First-principles data

[DD-RSH-CAM] c-boron nitride, point defect Cl_N: emission width at 300 K (hole capture at charge +1) = 0.80 eV
[DD-RSH-CAM] ZB gallium arsenide, point defect Pb_Ga (remark: a charge may not be stable; this method missed its lab check on levels): emission width at 300 K (hole capture at charge 0) = 0.23 eV